Computed values

GGA-PBEsol run on SrRhFeB2 [I-4m2] finished: calculated VBM–CBM gap = 0.0 eV
HSE run on SrAl2S4 (strontium thioaluminate) [I422] finished: calculated VBM–CBM gap = 4.9 eV
HSE run on Co3NiSi8 [Pm-3m], +1.5% biaxial strain in the (110) plane finished: calculated VBM–CBM gap = 0.0 eV
HSE run on VAu3 [I4/mmm] (remark: not the ground state) finished: calculated VBM–CBM gap = 0.0 eV
HSE run on Ag5Li [Pmmm], on the lattice of Ag5Cu finished: calculated VBM–CBM gap = 0.0 eV
MS-PBEl run on MgYSc2O [P4/mmm] finished: calculated VBM–CBM gap = 0.0 eV
HSE run on Ga2Al3P5 [I-4m2], at 3 GPa finished: calculated VBM–CBM gap = 2.2 eV
HSE run on Sr2Ca2Pb2P2BiSb [Cm] finished: calculated VBM–CBM gap = 0.6 eV
LAK run on ZrAuGa2 [P4/mmm] finished: calculated VBM–CBM gap = 0.0 eV
CAM-B3LYP run on AuCuSb2Se4 [I-4] finished: calculated VBM–CBM gap = 3.0 eV
r2SCAN+SOC run on SrP3 [C2/m] finished: calculated VBM–CBM gap = 0.8 eV
optB86b-vdW run on NbW3 [Immm], at 8 GPa finished: calculated VBM–CBM gap = 0.0 eV